Calculated properties

Formula & Symmetry & Case & Theory & Remark & Result \\
\hline
Ca₃Pd₂As₄ & C2/m & neutral Ca-on-Pd antisite defect (CaPd), 36-atom host supercell, chemical potentials taken from the elemental phases & r²SCAN & - & ΔEf 0.60 eV \\
CoAl3 & P63/mmc & (0001) surface, 15.0 Å film & MEAM (force field) & - & surface energy σ 1.35 J m-2 \\
LaScNiS3 & P21/m & - & r²SCAN & - & enthalpy of formation -1.94 eV per atom \\
Ge₃Si₆C & Imm2 & neutral Si-on-Ge antisite defect (SiGe) (site 1 of 3), 50-atom host supercell, chemical potentials taken from the elemental phases & GGA-PBEsol & - & ΔEf -0.10 eV \\
LaIrSn3 & I4mm & (100) surface, 4.8 Å film & HSE & - & work function Φ 4.04 eV \\
Cd₂GeSe₄ & Fmm2 & - & HSEsol & - & median optical excitation energy 5.718 eV \\
Ti2TaZn6 & P6/mmm & neutral Ta-on-Zn antisite, 27-atom cell & r2SCAN+SOC & - & electronic DOS in a window of about ±0.4 eV centered on the Fermi energy 0.637 states/eV per atom \\
Ag₃Cu₇ & Pmmm & - & HSE12s & - & theoretical band gap 0.00 eV \\
Ca₃STe₂ & P6₃/mmc & (101̄0) facet, thickness t = 11.0 Å & sX-LDA & doubtful: the cells may differ in a second way, such as a distortion that only some of them made, so their differences needn't come from the stated change & theoretical band gap 0.70 eV \\
YSc7N8 & P4/mmm & C substituting for N (site 3 of 5), 12.5% C & vdW-DF2 & doubtful & net spin magnetisation per cell 0.138 Bohr magnetons; maximum spin magnetic moment on a single atom 0.038 Bohr magnetons \\
Y₃Pt₁₂Sn & P4/mmm & neutral Sn self-interstitial (Snᵢ), 32-atom host supercell, chemical potentials taken from the elemental phases & SOGGA11 & doubtful: it includes the strain energy of another functional's geometry & ΔEf 2.16 eV \\
MgCdHg2Te4 & R3m & (11-20) surface, 11.5 Å film & WC & - & VBM depth below vacuum 5.09 eV \\
La₃NiIn₅ & P31m & substitutional Tl impurity at the In site (TlIn) (9-fold site), 1/15 substitution & SG4 & doubtful: it includes the strain energy of another functional's geometry & substitutional energy 0.17 eV \\
PbFCl-type NdSF & - & (001) facet, thickness t = 6.8 Å & HSE & - & VBM depth below vacuum 7.16 eV \\
HfCu₂ & I4/mmm & (110) facet, thickness t = 4.6 Å & r²SCAN & - & work function Φ 4.33 eV \\
Mo₆CoAg & Pm3̄ & substitutional In impurity at the Ag site (InAg), 1/4 substitution & HSE & doubtful & net spin magnetisation per cell 11.99 Bohr magnetons \\